A C atom (bonded to H, 2 C and Y; one of 12 alike) of intact adsorbed Y(MeCp)3 on α-cristobalite SiO2(101) surface with 4.9 single silanol groups per nm² (adsorbate coverage of 0.61 per nm²) was studied in r2SCAN ΔSCF on r2SCAN+rVV10 geometries (remark: its lab check passed, but had no case like this), where its C 1s XPS binding energy referred to the vacuum level of the surface before adsorption and calibrated to a single measured peak equals 288.95 eV.